Formula & Space group & System & Method & Computed bandgap energy [eV] \\
\hline
Li4BaBiSb & P2/m & - & LDA & 0.36 \\
Al$_2$YLa (110) & No. 123 & 5.2 Å film & HSE06 & 0.00 \\
Cd$_4$PbTe$_5$ (100) & No. 44 & 9.2 Å film & PBEsol & 1.35 \\
SrCuAs & P-6m2 & - & PBEsol & 0.00 \\